a-InGaZnO4 (cooling rate 3 K/ps), In atom (with a share of the trapped electrons; neighbours O at 2.17, 2.20 and 2.31 Å; nearest metal In at 3.01 Å; 1.66 Å from the defect) at an O vacancy (charge 0; the missing O was bonded to 3 In; nearest metals In at 1.7 Å, In at 2.1 Å, In at 2.4 Å, Ga at 2.9 Å and Ga at 3.5 Å) by LAK ΔSCF on r2SCAN geometries (remark: not checked against measurements; a learned potential made the glass) -> indium 3d core-level binding energy minus its mean value in the film without defects -0.13 eV